K2NiF4-type Rb2MgF4: theory against experiment

Lattice constant c. Experiment gives 13.79 Å (K2NiF4 type). Calculations give 13.73 Å with PBEsol, 13.78 Å with r2SCAN and 13.9 Å with HSE06.

Lattice constant a. In the lab it is 4.055 Å (K2NiF4 type). Calculations give 4.083 Å with HSE06, 4.043 Å with r2SCAN and 4.054 Å with PBEsol.